## C vacancy with added H near the interface of nitrided SiO2 on the polar faces of 4H-SiC, 4H-SiC (0001) Si-face/SiO2 after nitridation, interface 1, 3.8 Å into the 4H-SiC
DFT (r2SCAN) results
remark: one site in one model; a metastable level in HSE06; the same calculation in HSE06 missed its lab check
+3/+2 CTL referenced to the 4H-SiC VBM: 0.31 eV
+2/+1 CTL referenced to the 4H-SiC VBM: 0.31 eV

## interstitial C near the interface of Al2O3 on 4H-SiC(0001), 4.0 Å into the amorphous Al2O3 from interface 2, the C face, (000-1), of 4H-SiC against Al2O3, bonded to 1 Al + 2 O at charge +2, bonded to 5 Al at charge -4
TASK results
remark: one site in one model; includes a wider rearrangement of the stack; its depth differs with its charge; the same calculation in HSE06 missed its lab check
0/-3 CTL referenced to the 4H-SiC VBM: 2.06 eV